Simulation summary

Formula	Space group	Method	Cell volume per atom [Å³ per atom]
orthorhombic intermetallic RaAg2Tl	Cmcm	r²SCAN	31